| crystal | case | functional | remark | result |
|---|---|---|---|---|
| one nitrogen atom on free-standing monolayer hexagonal BN with a four-atom pore made by removing one B and its three neighbours | at the transition state for passing through | r2SCAN+rVV10 | bonds of the sheet break open; changing places with one of the sheet's atoms may be far easier | total magnetic moment μ_tot (spin contribution) 1 μ_B |
| a Si dangling bond (backed by two C and one N) with B in place of the Si near the interface of nitrided SiO2 on 4H-SiC(11-20) | 0.7 Å into the 4H-SiC from interface 1 | HSE | one site in one model | total spin moment in charge state -1 1 μ_B; shortest interatomic distance from the B atom to a bonded neighbour, N, charge state -1 1.550 Å; q_IAO(B), charge state -1 0.04 e; Hirshfeld spin on the main spin-bearing atom, B, q = -1 0.27 μ_B |
| H-decorated As vacancy near the Al₂O₃ interface on the Ga-terminated GaAs(001) surface | 1.7 Å into the GaAs from interface 1, the upper cation-terminated (001) face of GaAs against Al2O3 | HSE | one site in one model; the passivant doesn't stay bonded at the defect; its depth differs with its charge | total spin moment in charge state +1 1 μ_B; shortest interatomic distance from the H atom to a bonded neighbour, O, charge state +1 1.000 Å; q_IAO(H), charge state +1 0.39 e; Hirshfeld spin on the main spin-bearing atom, Ga, q = +1 0.22 μ_B |
| O vacancy with added H and F near the interface of amorphous SiO₂ on amorphous InGaZnO₄ | 6.4 Å into the amorphous InGaZnO4 from interface 1 | HSE | one site in one model | total spin moment in charge state +2 0.00 μ_B |
| one O atom on free-standing graphene with a trivacancy | where it lands | r2SCAN+rVV10 | bonds of the sheet break open; an electronic state is unsure; the spin state depends on the k-mesh | total magnetic moment μ_tot (spin contribution) 2 μ_B |
| V_O + N near the Al₂O₃/In₀.₅Ga₀.₅As(001) interface with cation termination | 0.1 Å into the In0.5Ga0.5As from interface 1, the upper cation-terminated (001) face of In0.5Ga0.5As against Al2O3 | HSE | one site in one model | total spin moment in charge state -1 0.00 μ_B; shortest interatomic distance from the N atom to a bonded neighbour, Al, charge state -1 1.792 Å; q_IAO(N), charge state -1 -1.03 e |
| C_O + H near the a-Al₂O₃/bixbyite-In₂O₃(001) interface | 2.5 Å into the bixbyite In2O3 from interface 1 | HSE | one site in one model | total spin moment in charge state +2 1 μ_B; Hirshfeld spin on the main spin-bearing atom, C, q = +2 0.57 μ_B |
| gallium substituting for hafnium near the interface of amorphous HfO₂ on amorphous InGa₃Zn₂O₈ | 0.8 Å into the amorphous HfO2 from interface 2, at a site bonded to 6 O | HSE | one site in one model | total spin moment in charge state -1 0.00 μ_B; shortest interatomic distance from the Ga atom to a bonded neighbour, O, charge state -1 1.859 Å; q_IAO(Ga), charge state -1 1.03 e |